formula, space group, functional, remark, visible light transmittance of a 10 nm metal film (DMFT) [%], paramagnetic gap from the DMFT optics calculation [eV], "DMFT optical conductivity integrated up to 0.5 eV, normalized to the band-structure value [%]", α(5000 nm) from DMFT [per μm], R(5000 nm) from DMFT [%], solar absorptance αs of a planar surface (DMFT) [%]
LiCu2Mn6Te9, Pmmn, r²SCAN+DMFT at 600 K with no U on the anions and a fixed double counting, -, 54, 0.0, 53, 11.6, 63, 67
DyFeB4, P4/mmm, r²SCAN+DMFT at 600 K with a fixed double counting, 4f levels left out, 29, 0.0, 71, 23.2, 82, 52